DFT results

formula & system & method & remark & Ti-Cl bond length (min) [Å] & distance from Ti to its farthest bonded Cl neighbor [Å] & min. Ti-O bond length (to surface) [Å] & maximum Ti–O bond distance to the substrate [Å] & perpendicular height above the outermost heavy atom of the adsorbate-free substrate [Å] \\
\hline
bare MgO(100) & Ti atom (in Cl3Ti; bonded to 3 Cl, and to 2 O of the surface) of the adsorbed product of the step TiCl4 → TiCl3* + Cl*, coverage 0.71 per nm² & r2SCAN+rVV10 & the product may have lower forms & 2.21 & 2.41 & 1.89 & 1.92 & 1.9 \\